First-principles data

Crystal, Case, Functional, Remark, Result
MoO2Cl2(ads) → MoOCl2(ads) + O(ads) on the Mo(110) surface, -, rev-vdW-DF2, this method puts whole depositions too far uphill, "surface reaction energy ΔE, each adsorbate in its own cell -0.33 eV"
bare (0001) face of ruthenium, "reaction Ru(acac)2(CO)2 → Ru(acac)2(CO)* + CO* (Ru(acac)2(CO)2 = bis(acetylacetonato)dicarbonylruthenium) at a full inhibitor layer of (dimethylamino)trimethylsilane (bound by SiMe3(NMe2) → SiC5H14N* + ½ H2; 1.9 per nm²), less one molecule per cell,, 1.57 nm² surface unit cell", optB88-vdW//r2SCAN+rVV10, "not checked against measurements; the inhibitors move aside, over an unknown barrier", ΔE_rxn (separated reactants → adsorbed products) -3.06 eV
*Nb(CH3O)3 → *Nb(CH3O)2 + *CH3O on the Si-terminated (10-12) facet of NbSi2, -, r2SCAN+rVV10//rev-vdW-DF2, this method puts whole depositions too far uphill, "surface reaction energy ΔE, each adsorbate in its own cell -0.50 eV"
"β-Si3N4(0001) surface with OH and NH densities of 6.0 and 6.0 nm⁻², respectively", "reaction N-H* + Hf(OtBu)4 → N-Hf(OtBu)3* + tBuOH (Hf(OtBu)4 = tetrakis(tert-butoxo)hafnium), 1.50 nm² surface unit cell", r2SCAN+rVV10, not checked against measurements; the slab has a lower form, "overall reaction energy, separated reactants to separated products -0.33 eV"
"dried a-SiO2 with strained, exposed Si sites and 1.4 free OH/nm²", "reaction MoOCl4 → MoOCl4* (with its Mo=O added across a bond of the surface's Si, which opens), 1.45 nm² surface unit cell", HSE06-D3(BJ)//r2SCAN+rVV10, not checked against measurements; one patch of a glass that a learned potential made; the slab has a lower form, ΔE_rxn (separated reactants → adsorbed products) -1.42 eV
decomposition of adsorbed CHNH2 to adsorbed NH2 and adsorbed CH on Ir(111) with 9.7 preadsorbed F atoms per nm², 1.03 nm² surface supercell, r2SCAN+rVV10//rev-vdW-DF2, not checked against measurements, "surface reaction energy ΔE, each adsorbate in its own cell 0.35 eV"
"hydroxylated α-Al2O3(0001), with 15.3 bridging OH per nm²", "reaction O-H* + O-Zr(NMe2)3* → (O)2Zr(NMe2)2* + HNMe2 (later ligand exchange; following O-H* + Zr(NMe2)4 → O-Zr(NMe2)3* + HNMe2; the grafted Zr is bonded to one O and two OH of the surface), 1.37 nm² cell", ωB97M-V//r2SCAN+rVV10, not checked against measurements, "reaction energy to the separated products 0.75 eV; ΔEr at the best site identified, products at infinite separation 0.25 eV; E_rxn, adsorbed final state, no desorption -0.13 eV; energy needed to release the adsorbed product into the gas phase 0.87 eV"
breakdown of Si(CH3)(OH) already adsorbed on tungsten (110) into SiCH3* and OH*, -, r2SCAN+rVV10//rev-vdW-DF2, not checked against measurements, "surface reaction energy ΔE, each adsorbate in its own cell -0.87 eV"
Si0.5Ge0.5(100)-(2×1) with one H per dimer atom, "etch step (*Si)2(*SiH)GeH + F2(g) → (*Si)(*SiH)GeHF + *SiF (F2 breaking the Ge-Si back bond), initial Ge site coordination: 1 H at 1.54 Å + 3 Si at 2.40/2.41/2.44 Å, A_cell = 1.22 nm²", ωB97M-V//r2SCAN+rVV10, not checked against measurements; one random arrangement of the alloy, product energy with respect to the separated reactants -6.20 eV
reaction Mo(N(CH3)2)4(NH)* → Mo(N(CH3)2)3(NH)* + N(CH3)2* on Mo/N-terminated β-Mo2N(001), -, r2SCAN+rVV10//rev-vdW-DF2, this method puts whole depositions too far uphill, "surface reaction energy ΔE, each adsorbate in its own cell -0.93 eV"
CH3CHCH2(ads) → CH2CHCH2(ads) + H(ads) on the Cu(111) surface, -, optB88-vdW//rev-vdW-DF2, not checked against measurements, "surface reaction energy ΔE, each adsorbate in its own cell 0.40 eV"
elementary step SiH2I* → SiHI* + H* on the Ni-terminated (100) surface of δ-Ni2Si (axes b < a < c), -, RPBE//rev-vdW-DF2, not checked against measurements; a pose with a barely broken bond is lower, "surface reaction energy ΔE, each adsorbate in its own cell 0.22 eV"